DFT results

r²SCAN+rVV10 predicts that Rb2CeSnS4 (space group P2/m) has a mean Bader atomic volume of rubidium of 28.0 Å³, a mean Bader atomic volume of cerium of 19.1 Å³, a mean Bader atomic volume of tin of 22.4 Å³ and a mean Bader atomic volume of sulfur of 32.4 Å³.

DFT-r2SCAN predicts that Sc$_8$Co$_2$In (space group C2/m) has a mean Bader atomic volume of scandium of 15.3 Å³, a mean Bader atomic volume of cobalt of 35.2 Å³ and a mean Bader atomic volume of indium of 44.1 Å³.